First-principles data

carbon disulfide in Cmce, pressurized to 1 GPa by DFT-LDA -> computed band-gap energy 2.1 eV
Zr<sub>2</sub>N in I4<sub>1</sub>/amd by optB88-vdW -> computed band-gap energy 0.0 eV
Y<sub>3</sub>IrAl<sub>3</sub>SnGe in P-6, +1.5% strain along [11-20], no Poisson relaxation by SOGGA -> computed band-gap energy 0.0 eV
C<sub>3</sub>Si in Pmma, under biaxial strain of +1.5% in the (001) plane by r2SCAN meta-GGA -> computed band-gap energy 1.0 eV
ScPd3 in Pm-3m, on the lattice of CmPd3 by r2SCAN meta-GGA -> computed band-gap energy 0.0 eV
Mn<sub>3</sub>WO<sub>8</sub> in P2 by HSE06 hybrid DFT (remark: not the ground state) -> computed band-gap energy 0.0 eV
Na2SeS in P63mc, -1.6% biaxial strain in the (10-10) plane by GW (G0W0 from r²SCAN) -> computed band-gap energy 2.7 eV
ordered Ta<sub>0.5</sub>Nb<sub>0.5</sub>As in Imm2, under biaxial strain of -2.4% in the (001) plane by HSE06 hybrid DFT -> computed band-gap energy 0.0 eV